the reaction SiH2I* → SiHI* + H* on Co/Si-terminated CoSi(100)
functional: harmonic transition-state theory on optB88-vdW//rev-vdW-DF2
remark: the same calculation in rev-vdW-DF2 missed its lab check on barriers
decadic logarithm of the forward rate coefficient in s⁻¹ at 200 °C: 11.0
decadic logarithm of the forward rate coefficient in s⁻¹ at 300 °C: 11.4
decadic logarithm of the forward rate coefficient in s⁻¹ at 400 °C: 11.7

reactant complex of the gas-phase ligand exchange WH2Cp2 + AlCl3 → WHCp2Cl + AlHCl2, singlet
functional: ωB97M-V//ωB97X-D3(BJ)
remark: not checked against measurements
ΔH(298 K) relative to separated reactants: -153.7 kJ mol⁻¹

pair of neutral Cs and Pb atoms in vacuum, lowest electronic state found, positive if the Pb end is positive
functional: scalar-relativistic r2SCAN
net electric dipole at a pair distance of 0.9 Å: 0.54 D
net electric dipole at a pair distance of 1 Å: -1.43 D
net electric dipole at a pair distance of 1.1 Å: -2.78 D
net electric dipole at a pair distance of 1.2 Å: -3.78 D
net electric dipole at a pair distance of 1.3 Å: -4.55 D
net electric dipole at a pair distance of 1.4 Å: -5.11 D

amorphous SiO$_{2}$ with 4.1 OH/nm², reaction O-H* + HfCp2Cl2 → O-Hf(C5H5)Cl2* + CpH (HfCp2Cl2 = dichlorobis(cyclopentadienyl)hafnium) at a full inhibitor layer of (dimethylamino)trimethylsilane (bound by SiMe3(NMe2) + H* → SiC3H9* + C2H7N; 2.8 per nm²), less one molecule per cell,, 1.45 nm² cell, gas at 10 Pa
functional: transition-state theory on optB88-vdW//r2SCAN+rVV10
remark: not checked against measurements; one patch of a glass that a learned potential made; the slab has a lower form; with estimated vibrations
base-10 logarithm of the per-site net rate in s⁻¹ at 150 °C, assuming no competing reactions: -13.9
base-10 logarithm of the per-site net rate in s⁻¹ at 250 °C, assuming no competing reactions: -11.9
base-10 logarithm of the per-site net rate in s⁻¹ at 350 °C, assuming no competing reactions: -10.5

slab model of the monoclinic HfO$_{2}$ (100) surface (P21/c, free-standing, 6 cation layers), with 1 × (O replaced by 2 Cl) on each face per 27 Å² cell
functional: r2SCAN+rVV10
remark: not checked against measurements
mean Cl–cation distance for Cl atoms bonded to 1 cation at the surface: 2.36 Å
⟨q$_{Bader}$⟩ for surface Cl coordinated by 1 cation: -0.62 e
mean cation–Cl bond length for 2-coordinate Cl at the surface: 2.53 Å
⟨q$_{Bader}$⟩ of surface Cl_2c: -0.65 e
mean cation–O bond length for 2-coordinate O at the surface: 1.93 Å
⟨q$_{Bader}$⟩ of surface O_2c: -1.20 e

hexagonal AlV$_{2}$C [P6$_{3}$/mmc], one H atom captured by the V monovacancy
functional: r²SCAN
remark: not checked against measurements
log10 of the vacancy concentration per host atom required to trap 50% of the H at 100 °C: -9.0
log10 of the vacancy concentration per host atom required to trap 50% of the H at 400 °C: -5.3
log10 of the vacancy concentration per host atom required to trap 50% of the H at 800 °C: -3.5

InGaZnO$_{4}$ in the amorphous phase, Zn atom (bonded to 4 O; to 5 O without the defect; 1.80 Å from the defect) at an O vacancy (charge 0; the missing O was bonded to 1 In and 3 Zn; nearest metals In at 1.6 Å, Zn at 1.8 Å, Zn at 2.2 Å, Zn at 2.6 Å and In at 3.2 Å)
functional: r²SCAN
remark: such values missed their lab check; a learned potential made the glass
⁶⁷Zn quadrupolar coupling constant C_Q: -12.3 MHz
electric-field-gradient (EFG) asymmetry η: 0.82

zinc-blende InP, C on the In site, charge +1, no free-carrier scattering, 1e20 defects/cm³
functional: r2SCAN + T-matrix and Boltzmann transport
remark: this method missed its lab check on dopants that give free carriers; the defect's scattering is probably a little low
reduction in lattice thermal conductivity at 300 K: 61 %
1/κ$_{defective}$ − 1/κ$_{pristine}$ at 300 K: 25 m K/kW

Mn adatom on free-standing 1L 1H-WSe$_{2}$ with a WSe6 nanopore (one W and all six Se bonded to it absent)
functional: rev-vdW-DF2 on r2SCAN+rVV10 geometries
remark: the same calculation in r2SCAN+rVV10 missed its lab check; the empty opening is metastable
E$_{b}$ at the lowest-energy site, relative to the free atom (positive = bound): 4.93 eV
ΔE at the most stable site, relative to an adatom on the defect-free sheet: -4.56 eV

orthorhombic In$_{2}$Au$_{2}$Ba [Pnma], r2SCAN structure, axes b < a < c
functional: HSE06 + Boltzmann transport with a constant mean free path
remark: not checked against measurements
orbital magnetoresistance with the field perpendicular to the current (three-axis average, field × mean free path = 100 T nm): 5.1 %
orbital magnetoresistance with the field perpendicular to the current (three-axis average, field × mean free path = 1000 T nm): 95 %
orbital LMR at B × MFP = 100 T nm (mean of three axes): 2.5 %
orbital LMR at B × MFP = 1000 T nm (mean of three axes): 35 %

3C-SiC [F$\bar{4}$3m], Cd on the Si site, charge -2
functional: HSE06
remark: from a small supercell, whose images affect the defect strongly
d_Cd–C (4 nearest C): 2.14 Å
harmonic cadmium–carbon stretch constant for the 4 closest carbon atoms: 9.4 eV/Å²

amorphous Al2O3 with 7.2 OH per nm², surface O atom (bonded to H and Al, and to Si of the adsorbate; donating an H bond to I; 0.3 Å below the adsorbate-free surface's top heavy atom) beside reacted SiI4 (split into I3Si (on O) and I (with no bond to the surface)), coverage 0.90 per nm²
functional: r2SCAN ΔSCF on r2SCAN+rVV10 geometries
remark: its lab check passed, but had no case like this; one small patch, and a learned potential made the glass; the surface is metastable, as it has a lower form; other products may be lower
O 1s BE (vs. E$_{vac}$ of the adsorbate-free surface, one-point calibration to experiment): 538.05 eV
O 1s core-level shift with respect to the substrate line: 2.02 eV
initial-state term of ΔE$_{B}$(O 1s) relative to the substrate line: 2.14 eV
final-state term of ΔE$_{B}$(O 1s) relative to the substrate peak: -0.12 eV